When RhPtAl₂ in Cmmm is calculated with PBEsol, the compression modulus is 208 GPa.
We ran PBEsol on Sr₂TeH₂ in I4/mmm and found that its wavenumber of the lowest-lying optical phonon at the Brillouin zone centre (negative if imaginary) is 89.78 cm-1.